Q: What does r2SCAN give for AgIn3SbAsSe2 [Pmm2] (1 + 1 superlattice)?
A: The formation energy is -0.40 eV/atom.

Q: What does SevenNet-0 (machine-learned potential) give for Nb2V2CrMoAl2 [Pm] (1 + 1 superlattice)?
A: The formation energy is -0.18 eV/atom.

Task: estimate the MACE-MPA-0 (machine-learned potential) result for Hf₄PdCu [Cmmm, No. 65].
Answer: formation energy -0.34 eV/atom

Task: estimate the PBEsol result for YLu [P-3m1] (4 + 4 superlattice).
Answer: density of electronic states g(E) within roughly 0.4 eV on either side of the Fermi level 1.558 states/eV per atom

Task: estimate the PET-OMat-S (machine-learned potential) result for Lu₂MnNi₂ [Immm, No. 71].
Answer: volume 17.3 A^3/atom

Q: What does EAM (force field) give for Ti₂Ni₃ [I4/mmm, No. 139] (remark: doubtful: it relaxed to a cell whose proportions differ from the given one's by over 8%)?
A: The volume is 13.5 A^3/atom.

Q: What does r2SCAN give for Hf₈VMo [P2/m, No. 10] (1/1 SL)?
A: The computed bandgap energy is 0.00 eV.

Q: What does BEEF-vdW give for Cu₂AlGaS₄ [I4̄, No. 82] (1/1 SL)?
A: The strong-absorption onset (α = 10 μm⁻¹) is 2.243 eV, the reflectivity R(λ = 589 nm) is 27.68 %, the refractive index n (λ = 589 nm) is 3.199, the absorption index k at 589 nm is 0.248, the refractive index n (λ = 193 nm) is 2.502 and the absorption index k at 193 nm is 1.565.